C12H11Cl2HgNO3 (P-1) by r2SCAN+rVV10 -> volume 10.6 Å³/atom
ZnCr2Se2S2 (F-43m) by DFT (r2SCAN) -> bulk over shear modulus 2.08, longitudinal sound speed 5.38 km/s, transverse sound speed 2.91 km/s, mean sound speed 3.25 km/s, Debye temperature 361 K, minimum lattice thermal conductivity 0.87 W/(m K)
Cu5Ga3 (Cmcm) by DFT (r2SCAN) -> nearest neighbours (Cu–Ga) 2.46 Å, nearest neighbours (Cu–Cu) 2.56 Å
Rh2Pt6Zn intermetallic (C2/m) by DFT (r2SCAN) -> states at the Fermi level 1.09 per eV per atom
ScNiSi2 (scandium nickel silicide) (Cmcm) by DFT (r2SCAN) -> absorption of a small sphere in water (400 to 700 nm) 14 μm²/μm³, absorption of a small sphere in water (700 to 1350 nm) 7.0 μm²/μm³
KZnAsSe3 (P21/m) by hybrid DFT (HSE06) -> theoretical least direct gap 2.11 eV, theoretical band gap with spin-orbit coupling 1.75 eV
T2-Nb5SiB2 by DFT (r2SCAN) -> resistivity times mean free path along worst axis 23.0 ×10⁻¹⁶ Ω m²
Si2H2S3 (P-421c) by r2SCAN+rVV10 -> field gradient Vzz (Si) -4.64 ×10²¹ V/m², field gradient's asymmetry (Si) 0.02, field gradient Vzz (H) 1.38 ×10²¹ V/m², field gradient's asymmetry (H) 0.01, quadrupole coupling size (H) 0.095 MHz, highest NQR line (H) 0.072 MHz
Ca2Pt7AlP3 (I-4m2) by DFT (r2SCAN) -> colour CIELAB (L*) 78, colour CIELAB (a*) 1, colour CIELAB (b*) 3, colour CIELAB (C*) 4
Mg3Rh2Ga intermetallic (Fd-3m) by DFT (r2SCAN) -> theoretical band gap 0.00 eV
pucherite (bismuth orthovanadate) by DFT (r2SCAN) -> shear modulus 36.9 GPa, Young's modulus 97.3 GPa, Poisson ratio 0.32, density 6.74 g/cm³, hydrostatic bulk modulus 87.0 GPa, universal anisotropy index 0.93 [experiment: density = 6.57 g/cm³ (pucherite); BiVO4 (C2/c): bulk modulus = 150 GPa]
NaAcF4 (sodium actinium fluoride) (P4/mmm) by hybrid DFT (HSE06) -> theoretical band gap 8.42 eV
Ti9SnO20 (C2/m) by r2SCAN shifted to the HSE06 gap -> refractive index at 589 nm (at 25° from c) 2.41, refractive index at 589 nm (along b) 2.43, refractive index at 589 nm (at 29° from a) 2.61
Pb3Ga2I8 (lead gallium iodide) (C2/m) by r2SCAN+rVV10 -> mean Bader basin volume (Pb) 26.7 Å³, mean Bader basin volume (Ga) 26.7 Å³, mean Bader basin volume (I) 50.0 Å³
MgHF3 (P21/m) by r2SCAN+rVV10 -> mean Bader basin volume (Mg) 4.6 Å³, mean Bader basin volume (H) 0.8 Å³, mean Bader basin volume (F) 15.0 Å³
Y3Pd3Ga intermetallic (C2/m) by DFT (r2SCAN) -> permittivity at 633 nm (ε1) -5.9, permittivity at 633 nm (ε2) 15
YGaS3 (yttrium gallium sulfide) (Ama2) by r2SCAN+rVV10 -> gap slope with pressure -138 meV/GPa, theoretical gap slope with log volume 2.96 eV, theoretical least direct gap slope with log volume 2.96 eV, hydrostatic bulk modulus 21.5 GPa
LiBaBi intermetallic (P63/mmc) by r2SCAN+rVV10 shifted to the HSE06 gap -> refractive index at long wavelengths 3.13, electronic permittivity 9.79, refractive index at 589 nm 4.14, birefringence at long wavelengths 0.192, birefringence at 589 nm 0.269, onset of direct absorption at 1 per μm 1.19 eV
Li3Rh2Al4 intermetallic (P-3m1) by DFT (r2SCAN) -> electrons per atom (filled shells, Rh 4d) 8.6, band centre from the Fermi level (filled shells, Rh 4d) -2.81 eV, electrons per atom (filled shells, Al 3p) 2.3, band centre from the Fermi level (filled shells, Al 3p) -3.23 eV
CeAmV2O8 (cerium americium vanadium oxide) (I-4m2) by r2SCAN+U -> volume 14.5 Å³/atom
Y4Rh7Bi6 (Im-3m) by DFT (r2SCAN) -> electrons per atom (filled shells, Y 4d) 2.1, band centre from the Fermi level (filled shells, Y 4d) -2.92 eV, electrons per atom (filled shells, Rh 4d) 8.4, band centre from the Fermi level (filled shells, Rh 4d) -2.51 eV, electrons per atom (filled shells, Bi 6s) 1.6, band centre from the Fermi level (filled shells, Bi 6s) -11.94 eV
NaLuCl4 (sodium lutetium chloride) (Pbcn) by r2SCAN+rVV10 shifted to the HSE06 gap -> onset of direct absorption at 1 per μm 6.55 eV, theoretical onset above band gap 0.10 eV, onset of direct absorption at 10 per μm 6.74 eV, direct absorption at 589 nm 0.00 per μm, efficiency of an ideal solar cell 0.5 μm thick by direct absorption 0.0 %
CaMgNp2O8 (calcium magnesium neptunium oxide) (Cmmm) by hybrid DFT (HSE06) -> theoretical least direct gap 3.30 eV
C14H17NO3 (P-1) by r2SCAN+rVV10 shifted to the HSE06 gap -> refractive index at 589 nm (at 31° from c) 1.54, refractive index at 589 nm (at 30° from b) 1.87, refractive index at 589 nm (at 36° from a) 2.15